B₄CScZr₂ (space group P6₃/mmc, #194) was studied in r2SCAN, where its plasma energy ħω_p (r2SCAN) equals 4.09 eV, its r2SCAN resistivity of a square wire of width 8 nm at 300 K equals 25.1 μΩ cm, its phonon contribution to the resistivity at 77 K (Ziman formula, r2SCAN meta-GGA) equals 0.47 μΩ cm, its electron transport lifetime τ_tr at 300 K (Drude model, r2SCAN) equals 23.3 fs, its phonon-limited TCR at 300 K equals 0.535 % per K and its r2SCAN electrical resistivity anisotropy ratio (max/min) equals 1.13.